Simulation summary

tetragonal ScIrAu<sub>2</sub> (P4/mmm) by r²SCAN -> field gradient Vzz (Sc) 2.20 ×10²¹ V/m², field gradient's asymmetry (Sc) 0.00, quadrupole coupling size (Sc) 11.7 MHz, highest NQR line (Sc) 2.51 MHz
tetragonal Sc<sub>3</sub>ZrCo<sub>4</sub> (P4/mmm) by r²SCAN -> field gradient Vzz (Zr) 0.03 ×10²¹ V/m², field gradient Vzz (Co) 0.39 ×10²¹ V/m², field gradient's asymmetry (Co) 0.99, quadrupole coupling size (Co) 3.92 MHz, highest NQR line (Co) 0.751 MHz
orthorhombic KVCl<sub>5</sub> (Imm2) by r2SCAN+U+rVV10 -> field gradient Vzz (K) -1.15 ×10²¹ V/m², field gradient's asymmetry (K) 0.56, quadrupole coupling size (K) 1.68 MHz, highest NQR line (K) 0.884 MHz, field gradient Vzz (V) 8.12 ×10²¹ V/m², field gradient's asymmetry (V) 0.76
CsNaZnBr4 (P21/m) by r2SCAN+rVV10 -> field gradient Vzz (Cs) -4.12 ×10²¹ V/m², field gradient's asymmetry (Cs) 0.75, quadrupole coupling size (Cs) 0.342 MHz, highest NQR line (Cs) 0.069 MHz, field gradient Vzz (Na) -0.63 ×10²¹ V/m², field gradient's asymmetry (Na) 0.22
tetragonal Ba<sub>2</sub>Zn<sub>4</sub>SnGe<sub>3</sub> (P-4m2) by r²SCAN -> field gradient Vzz (Ba) 4.25 ×10²¹ V/m², field gradient's asymmetry (Ba) 0.15, quadrupole coupling size (Ba) 24.3 MHz, highest NQR line (Ba) 12.2 MHz, field gradient Vzz (Sn) -20.8 ×10²¹ V/m², field gradient's asymmetry (Sn) 0.00
orthorhombic Mg<sub>3</sub>CrN<sub>3</sub> (Cmcm) by r²SCAN -> field gradient Vzz (Cr) 6.68 ×10²¹ V/m², field gradient's asymmetry (Cr) 0.03, quadrupole coupling size (Cr) 24.2 MHz, highest NQR line (Cr) 12.1 MHz
Ca3Cr2O8 (C2) by r2SCAN+U -> field gradient Vzz (Cr) -7.44 ×10²¹ V/m², field gradient's asymmetry (Cr) 0.42, quadrupole coupling size (Cr) 27.0 MHz, highest NQR line (Cr) 13.9 MHz
monoclinic CaAg<sub>2</sub>GaF<sub>8</sub> (P2/m) by r²SCAN -> field gradient Vzz (Ag) -10.5 ×10²¹ V/m², field gradient's asymmetry (Ag) 0.32, field gradient Vzz (Ca) 4.68 ×10²¹ V/m², field gradient's asymmetry (Ca) 0.00, quadrupole coupling size (Ca) 4.62 MHz, highest NQR line (Ca) 0.990 MHz
rhombohedral TlAgCa<sub>2</sub>Cl<sub>6</sub> (R3) by r2SCAN+rVV10 -> field gradient Vzz (Tl) 10.2 ×10²¹ V/m², field gradient's asymmetry (Tl) 0.00, field gradient Vzz (Ag) 1.69 ×10²¹ V/m², field gradient's asymmetry (Ag) 0.00
NaLiInF5 (C2/c) by r²SCAN -> field gradient Vzz (Na) 1.61 ×10²¹ V/m², field gradient's asymmetry (Na) 0.40, quadrupole coupling size (Na) 4.05 MHz, highest NQR line (Na) 2.08 MHz, field gradient Vzz (Li) 0.052 ×10²¹ V/m², field gradient's asymmetry (Li) 0.64
monoclinic K<sub>2</sub>CrSnBr<sub>6</sub> (P2<sub>1</sub>/c) by r2SCAN+U+rVV10 -> field gradient Vzz (K) -0.59 ×10²¹ V/m², field gradient's asymmetry (K) 0.22, quadrupole coupling size (K) 0.862 MHz, highest NQR line (K) 0.434 MHz, field gradient Vzz (Cr) 8.85 ×10²¹ V/m², field gradient's asymmetry (Cr) 0.55
orthorhombic CsTlCu<sub>2</sub>I<sub>4</sub> (I222) by r2SCAN+rVV10 -> field gradient Vzz (Cs) 3.76 ×10²¹ V/m², field gradient's asymmetry (Cs) 0.64, quadrupole coupling size (Cs) 0.312 MHz, highest NQR line (Cs) 0.064 MHz, field gradient Vzz (Tl) -6.94 ×10²¹ V/m², field gradient's asymmetry (Tl) 0.16
orthorhombic Hf<sub>2</sub>ZrN<sub>4</sub> (Cmcm) by r²SCAN -> field gradient Vzz (Hf) 6.62 ×10²¹ V/m², field gradient's asymmetry (Hf) 0.26, quadrupole coupling size (Hf) 539 MHz, highest NQR line (Hf) 115 MHz, field gradient Vzz (Zr) 15.7 ×10²¹ V/m², field gradient's asymmetry (Zr) 0.77
tetragonal BaIrGa (P4/nmm) by r2SCAN+rVV10 -> field gradient Vzz (Ba) -2.94 ×10²¹ V/m², field gradient's asymmetry (Ba) 0.00, quadrupole coupling size (Ba) 16.8 MHz, highest NQR line (Ba) 8.40 MHz, field gradient Vzz (Ga) -0.76 ×10²¹ V/m², field gradient's asymmetry (Ga) 0.00
orthorhombic ScPd<sub>2</sub>Au (Pmmn) by r²SCAN -> field gradient Vzz (Sc) 0.80 ×10²¹ V/m², field gradient's asymmetry (Sc) 0.51, quadrupole coupling size (Sc) 4.27 MHz, highest NQR line (Sc) 0.890 MHz, field gradient Vzz (Pd) -3.12 ×10²¹ V/m², field gradient's asymmetry (Pd) 0.19
rhombohedral ScTi<sub>6</sub>Ge<sub>4</sub> (R-3m) by r²SCAN -> field gradient Vzz (Sc) -3.66 ×10²¹ V/m², field gradient's asymmetry (Sc) 0.00, quadrupole coupling size (Sc) 19.5 MHz, highest NQR line (Sc) 4.17 MHz, field gradient Vzz (Ti) -3.78 ×10²¹ V/m², field gradient's asymmetry (Ti) 0.37